First-principles data

amorphous Ta2O5 with 4.7 OH/nm², reaction HfCpCl3 → Hf(C5H5)Cl2* + Cl* (HfCpCl3 = trichloro(cyclopentadienyl)hafnium), 1.27 nm² surface unit cell | rev-vdW-DF2//r2SCAN+rVV10 (remark: r2SCAN+rVV10 missed its lab check on barriers; includes a surface proton's move; one patch of a glass that a learned potential made; the saddle may be that of another motion; the slab has a lower form) | activation barrier (from the adsorbed state) 1.03 eV